First-principles data

crystal, symmetry, system, theory, remark, result
copper rhodium oxide (CuRh2O4), "Fd-3m, no. 227", -, PBEsol+DMFT, "doubtful: differences from other cells or methods may come from unequal k-meshes, smearings or other settings", maximum PM-phase persistent d-shell moment 0.003 μB; maximum instantaneous local moment of a d shell 0.197 μB
LaRhPdGa2, P4/nmm, "neutral Rh vacancy, 30-atom cell", PBEsol, -, D(E) averaged from about 0.4 eV below to about 0.4 eV above EF 0.573 states/eV per atom
yttrium silver selenide (Y2AgSe), "Cmcm, no. 63", "(110) slab, 7.8 Å film", HSEsol, doubtful: it includes the strain energy of another functional's geometry, surface energy γ 1.25 J/m^2
intermetallic MgIrRhAl (110), "F-43m, no. 216", 10.7 Å film, LDA, doubtful, D(E) averaged from about 0.2 eV below to about 0.2 eV above EF 0.466 states/eV per atom